DFT results

Hf<sub>4</sub>Co<sub>3</sub>Ir [R-3m, No. 166] by r²SCAN -> G 85.1 GPa, elastic modulus (E) 218 GPa, ν 0.28, D<sub>calc</sub> 13.7 g/cc, hydrostatic bulk modulus 169 GPa, universal elastic anisotropy index 0.00
PdAu2Bi2Sb2 [C2/m] by HSE06 -> calculated band-gap energy 0.00 eV
HfTi2Ge [Cmcm] by r²SCAN -> atomic volume 17.7 Å3/atom
CeAsS [Pnma, No. 62] by r²SCAN -> highest spin moment in any atom-centred sphere 0.93 μB, altermagnetic stabilisation energy, min E<sub>other</sub> − min E<sub>AM</sub> -56 meV per magnetic atom
SrCo6S8 [R-3] by HSE06 -> calculated band-gap energy 0.73 eV
CaY<sub>2</sub>BiO<sub>6</sub> [R3, No. 146] by r²SCAN -> hole eff. mass (ab plane) 28 m₀
Pd<sub>7</sub>SbTe<sub>2</sub> [I4/mmm, No. 139] by r²SCAN -> principal component of the electric field gradient at the antimony site -3.01 ×10²¹ V/m², EFG asymmetry parameter η at the Sb site 0.00, magnitude of e²qQ/h at the Sb site 39.6 MHz, highest Sb NQR frequency 11.9 MHz, principal component of the electric field gradient at the tellurium site 5.88 ×10²¹ V/m², EFG asymmetry parameter η at the Te site 0.00
C16H24CdN8O8 [P-1] by r2SCAN+rVV10 -> atomic volume 9.1 Å3/atom
AgPN<sub>2</sub> [I-42d, No. 122] by r²SCAN -> energy offset between the first and second valence bands 0.13 eV
Co<sub>2</sub>Ni<sub>2</sub>Pt [C2/m, No. 12] by r²SCAN -> Co-3d N(E<sub>F</sub>) per eV per Co atom 1.04, Ni-3d N(E<sub>F</sub>) per eV per Ni atom 0.90, Pt-5d N(E<sub>F</sub>) per eV per Pt atom 0.41
TiNbZn [Fmm2, No. 42] by r²SCAN -> ΔE<sub>f</sub> -0.11 eV atom⁻¹
CdSeF<sub>6</sub> [R-3, No. 148] by r²SCAN -> hole eff. mass (ab plane) 2.2 m₀, c-axis hole effective mass 1.6 m₀
C<sub>13</sub>H<sub>16</sub>BF<sub>2</sub>NO<sub>3</sub> [P1, No. 1] by r2SCAN+rVV10 -> energy offset between the first and second valence bands 0.09 eV
FeAgZn2 [R-3m] by r²SCAN -> nearest-neighbour bond length d(Fe–Zn) 2.61 Å, nearest-neighbour Ag–Ag distance 2.74 Å
Sr3In4Sn2 [C2/m] by r²SCAN -> calculated band gap with SOC 0.00 eV
PtAuZn<sub>2</sub> [Pmm2, No. 25] by r²SCAN -> atomic volume 14.9 Å3/atom